DFT results

r²SCAN gives a Cl substitutional on S (site 1 of 2) in trigonal Pt3S2Se4 (space group P3m1) (on 1 of 8 sublattice sites) a density of states within about 0.4 eV of the Fermi level of 0.199 states/eV per atom.